r2SCAN ΔSCF predicts that a pair made of a Be-for-Al substitution and a vacant As site in aluminum arsenide (charge 0, atom: Be with 3 As at 2.21 to 2.22 Å, part of the defect) (remark: such values missed their lab check, which had only other elements; one k-point can split like atoms by about 0.3 eV; less sure, as charge may have moved towards the hole) has a Be 1s XPS chemical shift vs. Be on the Al site (q = -1) of 0.82 eV.